First-principles data

crystal; case; functional; remark; smallest Re-Re separation within the cluster [angstrom]; nearest-neighbor distance to a surface H atom [angstrom]; total Bader charge of the cluster [e]; net spin magnetization of the cluster by Hirshfeld partitioning [μ_B]; binding energy of the cluster to the surface, relative to the free cluster in the same frozen geometry (positive if bound) [eV]
Re_4/SiO2(101) (α-cristobalite, 2.4 OSiMe3 nm⁻², 2.4 OH nm⁻²); most stable flat-lying geometry; r2SCAN+rVV10; "may include a change of the surface itself; a lower flat form between the capping groups may have been missed; the flat form may be barely stable, or a saddle; the flat form isn't level"; 2.25; 1.89; 0.17; 1.8; 1.65